{"formula": "amorphous oxide of In and Ga in the atomic ratio 1:5", "case": "Ga atom (neighbours O at 1.89, 1.92, 2.04 and 2.05 Å; H at 1.62 Å; nearest metal Ga at 3.09 Å; 1.62 Å from the defect) at an O vacancy holding one H (charge +1; as H on metal; the missing O was bonded to 1 In and 2 Ga; nearest metals Ga at 1.8 Å, In at 2.2 Å, Ga at 2.3 Å, Ga at 3.4 Å and Ga at 3.7 Å)", "xc": "HSE06 on r2SCAN geometries", "remark": "such values missed their lab check; a learned potential made the glass", "gallium-71 quadrupolar coupling C_Q [MHz]": 17.5, "quadrupolar asymmetry parameter η_Q": 0.73}